DFT results

TiIrGe [P-6m2] by rVV10 (remark: doubtful: it includes the strain energy of another functional's geometry) -> ΔE_f -0.63 eV per atom
CaI2 [P-62m] by DFT-r2SCAN -> mean atomic volume 35.2 A^3/atom